Ag<sub>5</sub>AuSn<sub>2</sub> [Amm2, orthorhombic] by SG4 (remark: doubtful: it includes the strain energy of another functional's geometry) -> energy relative to the composition-weighted average of Au<sub>3</sub>Sn and Ag<sub>3</sub>Sn in their Cmcm forms -11.89 meV/atom